Simulation summary

r²SCAN gives rhombohedral Ir₇Y₉ [R3̄] a heat of formation of -0.85 eV/atom. optB86b-vdW gives orthorhombic CuRb₂Cl₄ [Cmce] a maximum local magnetic moment of 0.43 μB, a spontaneous magnetization of 0.00 T and an energy gain of the FM state over the most stable alternative spin configuration of -6 meV per magnetic atom.